First-principles data

Compound	Symmetry	Case	Method	Remark	Computed electronic band gap [eV]	experimental value
tetragonal SiS₂	-	-1.5% uniaxial strain along [001]	DFT-HSE06	-	4.20	-
tetragonal Au₃Al₂	I4/mmm	-	DFT-HSE06	-	0.00	-
rhombohedral CdAlSbSe	R3m	-1.2% biaxial strain in the (0001) plane	DFT-HSE06	-	1.20	-
ZrO2	P42/nmc	-	DFT-HSE06	-	5.73	band gap = 5.8 eV (tetragonal)
triclinic CsRbHOCl	P1	+1.5% biaxial strain in the (001) plane	DFT-PBEsol	-	3.16	-
orthorhombic AlPS₄	I222	-	DFT (LDA)	doubtful: it relaxed to a cell whose proportions differ from the given one's by over 8%	1.83	-
orthorhombic Co₂CuAl₃	Cmmm	-	HSE12s	-	0.00	-
rhombohedral Al₄NP₂As	R3m	on the lattice of Ga4NP2As	r2SCAN0	-	1.53	-